Computed values

## amorphous SiO2 with 4.1 OH per nm², reaction O-[C3H9Si]* + Hf(OtBu)4 → O-Hf(OtBu)3* + [C3H9Si]OtBu (Hf(OtBu)4 = tetrakis(tert-butoxo)hafnium) at a full inhibitor layer of (dimethylamino)trimethylsilane (bound by SiMe3(NMe2) + H* → SiC3H9* + C2H7N; 2.8 per nm²), 1.45 nm² cell, gas at 10 Pa
transition-state theory on HSE06-D3(BJ)//r2SCAN+rVV10 results
remark: not checked against measurements; one patch of a glass that a learned potential made; the slab has a lower form; with estimated vibrations
log10 of the net rate per site in s⁻¹, ignoring competing reactions (150 °C): -34.7
log10 of the net rate per site in s⁻¹, ignoring competing reactions (250 °C): -29.7
log10 of the net rate per site in s⁻¹, ignoring competing reactions (350 °C): -26.2

## Ru(0001) with 1 ML of H in fcc hollow sites, reaction HfCl4 → HfCl3* + Cl*, 1.01 nm² supercell, gas pressure 10 Pa
transition-state theory on optB88-vdW//r2SCAN+rVV10 results
remark: r2SCAN+rVV10 missed its lab check on sticking probabilities; another reaction may be faster; the product can fall back, so it assumes a further step that takes 1 s
log10 of the net rate per site in s⁻¹, ignoring competing reactions (150 °C): -13.7
log10 of the net rate per site in s⁻¹, ignoring competing reactions (250 °C): -13.6
log10 of the net rate per site in s⁻¹, ignoring competing reactions (350 °C): -13.5
log10 of the net rate per site in s⁻¹, ignoring competing reactions (450 °C): -13.4

## bare W(110), reaction HfCp(NMe2)3 → C11H22HfN3* + H* (by C-H scission; HfCp(NMe2)3 = (cyclopentadienyl)tris(dimethylamido)hafnium) at a full inhibitor layer of acetic acid (bound by AcOH → C2H3O2* + ½ H2; 7.4 per nm²), less one molecule per cell,, 1.48 nm² cell, gas at 10 Pa
transition-state theory on rev-vdW-DF2//r2SCAN+rVV10 results
remark: not checked against measurements; a product has no bond to the surface, and might desorb; assumes that the H is carried off; with estimated vibrations
log10 of the net rate per site in s⁻¹, ignoring competing reactions (150 °C): -31.3
log10 of the net rate per site in s⁻¹, ignoring competing reactions (250 °C): -26.7
log10 of the net rate per site in s⁻¹, ignoring competing reactions (350 °C): -23.5

## a-Al2O3 (7.2 OH/nm²), reaction O-H* + AlMe2(OiPr) → O-AlMe(OiPr)* + CH4 (AlMe2(OiPr) = isopropoxodimethylaluminium) at a full inhibitor layer of acetylacetone (enol) (bound by Hacac + OH* → C5H7O2* + H2O; 3.6 per nm²), less one molecule per cell,, 1.11 nm² supercell, gas pressure 10 Pa
transition-state theory on rev-vdW-DF2//r2SCAN+rVV10 results
remark: not checked against measurements; one patch of a glass that a learned potential made; the slab has a lower form; with estimated vibrations
log10 of the net rate per site in s⁻¹, ignoring competing reactions (150 °C): -1.6
log10 of the net rate per site in s⁻¹, ignoring competing reactions (250 °C): -1.8
log10 of the net rate per site in s⁻¹, ignoring competing reactions (350 °C): -1.9

## a-HfO2 (6.7 OH/nm²), reaction O-[C6H11]* + Hf(NMe2)4 → O-Hf(NMe2)3* + [C6H11]NMe2 (Hf(NMe2)4 = tetrakis(dimethylamido)hafnium) at a full inhibitor layer of 3-hexyne (bound by hexyne + H* → C6H11*; 2.5 per nm²), 1.19 nm² supercell, gas pressure 10 Pa
transition-state theory on HSE06-D3(BJ)//r2SCAN+rVV10 results
remark: not checked against measurements; an unconfirmed saddle; one patch of a glass that a learned potential made; the separated products may be too high; with estimated vibrations
log10 of the net rate per site in s⁻¹, ignoring competing reactions (150 °C): -18.6
log10 of the net rate per site in s⁻¹, ignoring competing reactions (250 °C): -16.3
log10 of the net rate per site in s⁻¹, ignoring competing reactions (350 °C): -14.7

## a-Si3N4 with an areal density of 4.3 per nm² for NH2 and 4.3 per nm² for NH, reaction N-H* + Mo(MeCp)(CO)2(NO) → N-Mo(CO)2(NO)* + MeCpH (Mo(MeCp)(CO)2(NO) = dicarbonyl(methylcyclopentadienyl)(nitrosyl)molybdenum) at a full inhibitor layer of acetic acid (bound by AcOH + NH2* → C2H3O2* + NH3; 4.3 per nm²), 1.16 nm² supercell, gas pressure 10 Pa
transition-state theory on HSE06-D3(BJ)//r2SCAN+rVV10 results
remark: not checked against measurements; its edge-sharing tetrahedra may be unusually reactive; one patch of a glass that a learned potential made; the slab has a lower form; with estimated vibrations
log10 of the net rate per site in s⁻¹, ignoring competing reactions (150 °C): -26.7
log10 of the net rate per site in s⁻¹, ignoring competing reactions (250 °C): -22.0
log10 of the net rate per site in s⁻¹, ignoring competing reactions (350 °C): -18.9

## clean (110) surface of molybdenum, reaction MoCl5 → MoCl4* + Cl* at a full inhibitor layer of acetone (bound by acetone → C3H5O* + ½ H2; 4.6 per nm²), less one molecule per cell,, 1.54 nm² supercell, gas pressure 10 Pa
transition-state theory on optB88-vdW//r2SCAN+rVV10 results
remark: not checked against measurements; from a constrained structure, not a true saddle; other bonds change too; the inhibitors move aside, over an unknown barrier; the product can fall back, so it assumes a further step that takes 1 s; with estimated vibrations
log10 of the net rate per site in s⁻¹, ignoring competing reactions (250 °C): -4.9
log10 of the net rate per site in s⁻¹, ignoring competing reactions (400 °C): -3.8
log10 of the net rate per site in s⁻¹, ignoring competing reactions (550 °C): -3.1

## bare Cu(111), reaction [C6H6N]* + Ru(EtCp)2 → EtCp* + [C6H6N]Ru(EtCp) (Ru(EtCp)2 = bis(ethylcyclopentadienyl)ruthenium) at a full inhibitor layer of aniline (bound by aniline → C6H6N* + ½ H2; 5.4 per nm²), less one molecule per cell,, 1.48 nm² cell, gas at 10 Pa
transition-state theory on optB88-vdW//r2SCAN+rVV10 results
remark: not checked against measurements; a higher saddle may lie on the way; a surface atom is drawn up, over an unknown barrier; no saddle was found; the products lie above the transition state; with estimated vibrations
log10 of the net rate per site in s⁻¹, ignoring competing reactions (150 °C): -43.0
log10 of the net rate per site in s⁻¹, ignoring competing reactions (250 °C): -34.2
log10 of the net rate per site in s⁻¹, ignoring competing reactions (350 °C): -28.2

## a-Ta2O5 (4.7 OH/nm²), reaction EtOH → OEt* + H* (by O-H scission; EtOH = ethanol), 1.27 nm² supercell, gas pressure 10 Pa
transition-state theory on r2SCAN+rVV10 results
remark: this method missed its lab check on sticking probabilities; a lower path may exist; one patch of a glass that a learned potential made; the product can fall back, so it assumes a further step that takes 1 s; the slab has a lower form; with estimated vibrations
log10 of the net rate per site in s⁻¹, ignoring competing reactions (150 °C): -1.4
log10 of the net rate per site in s⁻¹, ignoring competing reactions (250 °C): -3.3
log10 of the net rate per site in s⁻¹, ignoring competing reactions (350 °C): -5.0
log10 of the net rate per site in s⁻¹, ignoring competing reactions (450 °C): -6.2